{"compound": "trigonal Mo₂WO₈", "space_group": "P-3m1, trigonal", "system": "(0001)-plane biaxial strain: -1.5%", "method": "rVV10", "atomic volume [Å³/atom]": 16}
{"compound": "Ti3Al5", "space_group": "Fmm2", "method": "OFR2", "atomic volume [Å³/atom]": 16}
{"compound": "tetragonal Al₂W₂NbTi₃", "space_group": "I4mm, tetragonal", "method": "PET-OMAD-S (machine-learned potential)", "atomic volume [Å³/atom]": 16}
{"compound": "rhombohedral ordered Sn₀.₄Si₀.₂Ge₀.₄", "space_group": "R3m, rhombohedral", "method": "rev-vdW-DF2", "atomic volume [Å³/atom]": 28}
{"compound": "orthorhombic AlSnF₅", "space_group": "Immm, orthorhombic", "method": "r2SCAN", "atomic volume [Å³/atom]": 15}
{"compound": "Mg2WCu3", "space_group": "P4/mmm", "method": "PBEsol", "atomic volume [Å³/atom]": 14}
{"compound": "In4AsSb3", "space_group": "Pmm2", "system": "+2% biaxial strain in the (001) plane", "method": "r2SCAN", "atomic volume [Å³/atom]": 34}
{"compound": "tetragonal Pt₂YBa", "space_group": "P4/mmm, tetragonal", "method": "PET-MAD-S 1.6 (machine-learned potential)", "atomic volume [Å³/atom]": 25}
{"compound": "Rb2TiCl4Br2", "space_group": "I4/mmm", "system": "+2.4% biaxial strain in the (001) plane", "method": "PBEsol", "atomic volume [Å³/atom]": 29}
{"compound": "hexagonal AlAuNb", "space_group": "P6₃/mmc, hexagonal", "method": "HSE12", "atomic volume [Å³/atom]": 17}
{"compound": "GeSSe", "space_group": "I212121", "method": "PET-MAD-S 1.6 (machine-learned potential)", "atomic volume [Å³/atom]": 26}
{"compound": "cubic Hf₃MgN", "space_group": "Pm-3m, cubic", "method": "LAK", "atomic volume [Å³/atom]": 18}